Computed values

- Hg6TeS5 (P1): HSE06 (remark: doubtful: it includes the strain energy of another functional's geometry) energy relative to the composition-weighted average of HgTe and HgS in their P3221 forms 15.13 meV/atom
- Hg3Te2S (C2): r2SCAN (remark: doubtful: it includes the strain energy of another functional's geometry) energy relative to the composition-weighted average of HgTe and HgS in their P3221 forms 26.09 meV/atom